[r²SCAN] NaLi2AsF6 in R3: average volume per atom = 11.6 Å3/atom
[r²SCAN] barium gold germanide (BaAu6Ge3) in R3: reflectance at 450 nm = 57 %, reflectance at 550 nm = 59 %, reflectance at 633 nm = 59 %, reflectance at 650 nm = 58 %